{"compound": "SnSSe (Se-Sn-S from the bottom) on SnSe₂ bilayer midway between AbC AbC and AbC BcA stacking", "system": "sites lettered from the bottom, anions in capitals, strained to a common lattice", "method": "RPA@PBEsol on r2SCAN+rVV10 geometries", "remark": "not checked against measurements; sensitive to the layer spacing, which this method didn't relax", "total energy relative to the AbC AbC-stacked bilayer [meV per unit cell]": 15.58}
{"compound": "a bilayer of SnSSe (S-Sn-Se from the bottom) on ZrS2 with its upper layer shifted 5/12 of the cell's long diagonal from AbC CaB stacking", "system": "sites lettered from the bottom, anions in capitals, strained to a common lattice, AbC AbC is at 1/3", "method": "r2SCAN+rVV10", "remark": "not checked against measurements", "total energy relative to the AbC AbC-stacked bilayer [meV per unit cell]": 10.61, "vertical distance between the nearest atomic planes of adjacent layers [Å]": 3.072, "electrostatic potential jump from the vacuum below to the vacuum above [mV]": 288.0}